DFT results

Crystal & Symmetry & Case & Method & Remark & Result \\
\hline
intermetallic HfAu & P4/nmm, tetragonal & - & PBEsol + Boltzmann transport with electron-phonon scattering & the same calculation in r2SCAN missed its lab check & phonon-limited resistivity at 295 K (along a) 13.1 μΩ cm; phonon-limited resistivity at 295 K (along c) 22.1 μΩ cm; phonon-limited resistivity at 295 K (from the conductivity's mean over directions) 15.2 μΩ cm; electron mean free path at 295 K, as ρλ over the phonon-limited resistivity 9.03 nm \\
O vacancy close to the Si(001)/Al₂O₃ interface & - & 0.2 Å into the amorphous Al2O3 from interface 1, the upper (001) face of Si against Al2O3, total charge +1, reaction: H in the O vacancy → the vacancy + H on a nearby anion & HISS & one path at one site in one model; more than one step, with one saddle converged; not checked against measurements & forward barrier 2.21 eV; reverse barrier 2.18 eV \\